Computed values

HSE06 ΔSCF predicts that a Ga atom (bonded to 1 H at 1.84 Å and 4 N at 1.98 to 2.04 Å; bonded to the added H; 4.2 Å into the Al0.25Ga0.75N from the interface at the Ga face (0001) of GaN) (the lower in binding energy of 2 such) at interstitial H (charge -1; 4.8 Å into the Al0.25Ga0.75N from the interface at the Ga face (0001) of GaN) in a stack of commensurately strained Al₀.₂₅Ga₀.₇₅N on (0001) GaN (remark: atoms' shifts narrowly missed their lab check; one small model of the interface; the alloy is an ordered stand-in; includes this model's interface dipole) has a shift in the gallium 2p core-electron binding energy from its mean inside the pristine GaN of -0.59 eV.
HSE06 on r2SCAN geometries predicts that a Zn atom (bonded to 3 O; 3.23 Å from the defect) at an O vacancy (charge 0; the missing O was bonded to 1 In, 1 Ga and 1 Zn; nearest metals Ga at 1.5 Å, Zn at 1.7 Å, In at 2.4 Å, Zn at 3.2 Å and In at 3.7 Å) in amorphous 5:1:6 indium-gallium-zinc oxide (remark: such values missed their lab check; a learned potential made the glass) has a ⁶⁷Zn quadrupole coupling C_Q (eQV_zz/h) of 52.1 MHz.
HISS predicts that a Si dangling bond (backed by two N and one O) near the interface of SiO2 on Si3N4 (0.7 Å into the amorphous Si3N4 from interface 2, total charge 0, reaction: Si-H → bare Si + H on a nearby anion) (remark: one path at one site in one model; not checked against measurements) has an energy difference between final and initial states, E_f − E_i of 0.81 eV.
r2SCAN predicts that cubic ruthenium aluminide in Pm3̄m (constant hydrostatic P = −2 GPa, (110)[001] shear, other σ_ij relaxed, stress and strain referenced to the state under P alone) (remark: not checked against measurements; run without spin, though a magnetic state lies lower at the highest stress; in r2SCAN an instability sets in before the peak) has a τ_ideal (true shear stress, first peak) of 18.2 GPa and an engineering shear strain γ at the ideal shear strength of 22.7 %.